r2SCAN+U run on RbNpTaO6 (Imma, orthorhombic) finished: mean atomic volume = 17.1 A^3/atom